LAK gives a neutral Li interstitial (Li_i) in YSc5N6 [P-3m1] (36-atom cell, from the pure elements) (remark: doubtful: it includes the strain energy of another functional's geometry) a defect formation energy of 2.7 eV.
DFT (PBE) predicts that a neutral Ta vacancy (site 2 of 2) in TiTa2NbC4 [R3m] (32-atom cell) has a density of states within about 0.4 eV of the Fermi level of 0.271 states/eV per atom.
DFT (PBEsol) gives a (001) slab of rock-salt magnesia (8.4 Å film) an electron affinity of 1.6 eV. Experimentally, MgO (Fm-3m) has an electron affinity of 1 eV.
DFT (PBE) predicts that Ga2AlInO6 [R3] has an energy of formation of -2.0 eV per atom.
DFT-LDA gives the (100) surface of Co3Al8 [C2/m] (12.1 Å film) a work function of 4.2 eV.
MACE-MPA-0 (machine-learned potential) predicts that CdHg3Zn4Se8 [R3m] has an elastic Debye temperature of 182.8 K.
PBE0 predicts that a (110) slab of ordered Sc0.5In0.5N [P4/mmm] (6.8 Å film) (remark: doubtful: the step to a band edge, which was taken from another method's bands, may not hold here) has an electron affinity of 3.1 eV.
MACE-MPA-0 (machine-learned potential) gives Y2ScIn2N5 [Immm] a shear modulus (Hill average) of 101.9 GPa, a Young's modulus (Hill average) of 251.5 GPa, a highest zone-centre vibration of the computed cell of 519.0 cm⁻¹, an energy of mixing from Sc3In2N5 and Y3In2N5 in the Immm structure of 14.16 meV/atom, a Poisson's ratio (Hill average) of 0.234 and a longitudinal speed of sound in a polycrystal of 6.742 km/s.